Task: estimate the ωB97M-V without VV10//ωB97X-D3(BJ) result for gaseous IrCl(CO)2 (name: dicarbonylchloroiridium) (remark: not checked against measurements).
Answer: mean static electronic polarisability 12.0 Å³

Q: What does ωB97M-V without VV10//ωB97X-D3(BJ) give for gaseous IrMe(CO)3 (name: tricarbonyl(methyl)iridium) (remark: not checked against measurements)?
A: The mean static electronic polarisability is 14.6 Å³.

Task: estimate the ωB97M-V without VV10//ωB97X-D3(BJ) result for gaseous hfac (name: the neutral radical of the hexafluoroacetylacetonato ligand) (remark: not checked against measurements).
Answer: mean static electronic polarisability 10.8 Å³

Q: What does ωB97M-V without VV10//ωB97X-D3(BJ) give for gaseous InMe3(NCMe) (name: (acetonitrile)trimethylindium) (remark: not checked against measurements)?
A: The mean static electronic polarisability is 16.4 Å³.